1. ScRu₂P₂ [I4/mmm, #139]: PET-MAD-S 1.6 (machine-learned potential) atomic volume 14.6 Å³/atom
2. ordered TaGe₀.₂₅Si₁.₇₅ [P4mm, #99]: r²SCAN+SOC atomic volume 14.7 Å³/atom
3. IrAsTe [P213]: SOGGA11 atomic volume 19.6 Å³/atom
4. LaRuNiP2 [I-4m2]: DFT (LDA) atomic volume 16.2 Å³/atom
5. BaAu₂InS₄ [I222, #23]: PET-OMat-S (machine-learned potential) atomic volume 25.6 Å³/atom
6. ZnCd₅Se₆ [P31m, #157]: WC atomic volume 27.4 Å³/atom
7. Li₂SiS₃ [Cmc2₁, #36]: DFT (LDA) atomic volume 18.7 Å³/atom
8. RbKH2Cl4 [I422]: SevenNet-0 (machine-learned potential) atomic volume 25.7 Å³/atom